Calculations on TiMoN (P4/nmm) with r²SCAN yield a lattice constant a of 3.059 Å, a c lattice constant of 7.572 Å, a D_calc of 7.396 g/cc, an average nearest-neighbor distance of 2.062 Å and a mean Mo NN distance of 2.099 Å.